{"formula": "gas-phase reaction BCl(NMe2)2 → BCl(NMe2) + NMe2", "xc": "ωB97M(2)//PBE0-D3(BJ)", "remark": "not checked against measurements", "enthalpy of bond dissociation at 298 K [kJ/mol]": 471.1}
{"formula": "PdIn", "sg": "Pm-3m", "case": "r2SCAN structure", "xc": "PBEsol", "specific Sharvin conductance, (001) plane [×10¹⁵ S/m²]": 0.849, "specific Sharvin conductance, (110) plane [×10¹⁵ S/m²]": 0.834, "specific Sharvin conductance, (111) plane [×10¹⁵ S/m²]": 0.860}
{"formula": "decomposition of adsorbed Mo(C6H6)(CO)3 to adsorbed Mo(CO)3 and adsorbed C6H6 on Mo(110) with 11.4 preadsorbed O atoms per nm²", "case": "periodic surface cell of 1.75 square nanometres", "xc": "r2SCAN+rVV10//rev-vdW-DF2", "remark": "this method puts whole depositions too far uphill; the layer rearranges into a higher form than its reference, and a lower one may exist; the layer has a lower arrangement that the search missed", "ΔE_rxn (species adsorbed separately) [eV]": 0.33}
{"formula": "amorphous SiO2 with one OH group to six Si (modelled as Si36O75H6)", "case": "one HCl molecule, at one cell's bottleneck, in a ring of 10 Si and 10 O atoms, centred 0.68 Å from the nearest atom of the undisturbed glass, closest contact H to O 1.56 Å", "xc": "r2SCAN on r2SCAN+rVV10 geometries", "remark": "not checked against measurements; the glass is a bond-switching model; the top is approximate, as no saddle converged", "permeation energy barrier ΔE_perm (top of the easiest pathway through the glass, with the free gas as zero) [eV]": 1.94, "diffusion barrier (highest point on the lowest-barrier path through the glass, relative to the lowest-energy site) [eV]": 2.13}
{"formula": "OH-terminated m-ZrO2(001) (7.5 bridging OH nm⁻²)", "case": "Cl atom (in ClMoO2; bonded to Mo; accepting an H bond from O) of the adsorbed product of the step O-H* + MoO2Cl2 → O-MoO2Cl* + HCl, coverage = 0.93/nm2", "xc": "HSE06 ΔSCF on r2SCAN+rVV10 geometries", "remark": "not checked against measurements; the product may have lower forms", "Cl 2p3/2 binding energy shift relative to Cl bonded to Mo in gas-phase MoO2Cl2 [eV]": -3.02}
{"formula": "CH3CH(CH3)NCH adsorbed on Al/Co-terminated CoAl(110)", "xc": "RPBE//rev-vdW-DF2", "remark": "the same calculation in rev-vdW-DF2 missed its lab check", "E_f [CH4(g)/NH3(g)/H2(g) reference] [eV]": 3.99}
{"formula": "amorphous indium-zinc oxide (2:1 In:Zn)", "case": "O atom (bonded to 3 In and 1 Zn; to 2 In and 2 Zn without the defect; 2.52 Å from the defect) at an O vacancy holding one H (charge -1; as H on metal; the missing O was bonded to 3 In and 1 Zn; nearest metals In at 1.8 Å, In at 2.0 Å, Zn at 2.1 Å, In at 3.2 Å and In at 3.4 Å)", "xc": "LAK on r2SCAN geometries", "remark": "such values missed their lab check; a learned potential made the glass; it may ionize in a larger cell; metals trap two of the electrons, and in HSE06 such forms are almost never as stable as charge +1; includes a lasting rearrangement of the glass", "nuclear quadrupole coupling constant C_Q of ¹⁷O [MHz]": 2.63}
{"formula": "Si (silicon)", "case": "Ag_Si", "experimental value": "Si (Fd-3m): defect level above the valence band = 0.31 eV (for Ag, donor), defect level below the conduction band = 0.79 eV (for Ag, donor), defect level above the valence band = 0.34 eV (for Ag, 300 K, acceptor), defect level below the conduction band = 0.54 eV (for Ag, acceptor, substitutional Ag, DLTS)", "xc": "HSE06", "remark": "less sure for a partly filled d or f shell", "ε(0/+1) − E_v [eV]": 0.35, "E_c − ε(0/+1) [eV]": 0.79, "ε(-1/0) − E_v [eV]": 0.75, "E_c − ε(-1/0) [eV]": 0.39}
{"formula": "gaseous GeH3(NHMe)", "case": "name: (methylamino)germane", "xc": "ωB97M-V//ωB97X-D3(BJ)", "ΔE_relax (cation, neutral geometry → cation geometry) [eV]": -0.65}
{"formula": "non-crystalline InGaZnO4 carrying 6.9 OH per nm² of surface", "case": "C atom (bonded to 3 H and C; one of 3 alike) of intact adsorbed AlEt3, coverage = 0.86/nm2", "xc": "HSE06 ΔSCF on r2SCAN+rVV10 geometries", "remark": "not checked against measurements; one small patch, and a learned potential made the glass; the surface is metastable, as it has a lower form; at best metastable, as a reacted form is lower", "C 1s binding energy shift relative to C bonded to 3 H and C in gas-phase AlEt3 [eV]": -1.23}
{"formula": "gas-phase reaction Al(CH3CH(CH3)O)(N(CH3)2)2 → Al(CH3CH(CH2)O)(N(CH3)2) + HN(CH3)2", "xc": "CCSD(T)//PBE0-D3(BJ)", "remark": "not checked against measurements", "reaction enthalpy Δ_rH at T = 298 K [kJ/mol]": 176.2}
{"formula": "BHOCH(CH2N(CH3)2)(CH3)* → BOCH(CH2N(CH3)2)(CH3)* + H* on the Ni(111) surface", "xc": "rev-vdW-DF2", "remark": "not checked against measurements", "ΔE_rxn (species adsorbed separately) [eV]": -0.40}
{"formula": "SeF + O⁻ channel of DEA to gaseous SeOF", "xc": "B2GP-PLYP-D3(BJ)//ωB97X-D3(BJ)", "remark": "not checked against measurements", "thermodynamic threshold energy at 0 K [eV]": 2.92}
{"formula": "solid Zr(C4H14NSi2)(OiPr)(C5H5)2 (C4H14NSi2 has SMILES C[SiH](C)[N-][SiH](C)C)", "case": "crystalline molecular solid, P21/c, 4 formula units per primitive unit cell, crystallographic disorder removed in the model", "xc": "rev-vdW-DF2", "mean Zr–O bond distance [Å]": 1.958, "mean Zr–N bond distance [Å]": 2.135, "mean Zr–C bond distance [Å]": 2.576, "closest approach of silicon and hydrogen atoms in different molecules [Å]": 3.15, "min. intermol. H-H dist. [Å]": 2.18, "closest approach of carbon and hydrogen atoms in different molecules [Å]": 2.86}
{"formula": "host Ga-O bond close to the interface of an amorphous Al2O3 film on amorphous InGaZn4O7", "case": "0.3 Å into the amorphous InGaZn4O7 from interface 1, total charge 0, reaction: Ga-O + H2 → Ga-H + H-O", "xc": "HSE06", "remark": "one path at one site in one model; an end point may not be fully relaxed; the products have a lower arrangement; not checked against measurements", "reverse barrier [eV]": 0.34, "energy of reaction (final minus initial state) [eV]": 0.62}
{"formula": "non-crystalline SiO2 with 4.1 surface OH groups per square nanometer", "case": "tricarbonyl(trimethylenemethane)ruthenium adsorbed on a full inhibitor layer of 2,2,6,6-tetramethyl-3,5-heptanedione (enol) (bound by Hthd + OH* → C11H19O2* + H2O; 1.4 per nm²), 1.45 nm² periodic slab model", "xc": "rev-vdW-DF2//r2SCAN+rVV10", "remark": "not checked against measurements; one patch of a glass that a learned potential made; the reference layer relaxed to a lower form; the slab has a lower form", "energy of molecular adsorption, with negative values meaning bound [eV]": -0.50}